DFT results

BLYP gives a (001)-oriented Ti3Rh2Pt2 surface (C2/m) (12.6 Å film) a density of states N(E) averaged over approximately E_F ± 0.2 eV of 0.883 states/eV per atom.